Simulation summary

PBEsol ΔSCF on r2SCAN+rVV10 geometries gives an O atom (in C6H13O3V; bonded to C and V; accepting an H bond from O) of the adsorbed product of the step O-VO(OiPr)2* + H → O-VO(OiPr)(OCMe2)* + H2 (earlier: VO(OiPr)3 binds at O-H and loses OiPr as iPrOH) on α-cristobalite SiO2(101) slab with single (Q3) silanols at a coverage of 4.9 nm⁻² (coverage 0.61 per nm²) (remark: its lab check passed, but had no case like this; the product may have lower forms) an E_B(O 1s) (adsorbate-free surface E_vac = 0, calibrated to one experimental line) of 536.42 eV and an O 1s binding energy shift relative to the substrate peak of -1.52 eV.